Computed values

## RbGa(SeO$_4$)$_2$ (C2/m, #12)
r2SCAN shifted to the HSE06 gap results
a-axis refractive index at 589 nm: 1.68
refractive index along the b axis at 589 nm: 1.68
refractive index n for 589 nm light polarised normal to (001): 1.72

## RbTlS$_4$ (P1, #1)
r2SCAN+rVV10 shifted to the HSE06 gap results
589 nm refractive index along an indicatrix axis inclined at 42° to b: 2.40
n (λ = 589 nm, E at 40° to a): 2.57
principal index of refraction at λ = 589 nm with vibration direction 51° from c: 2.82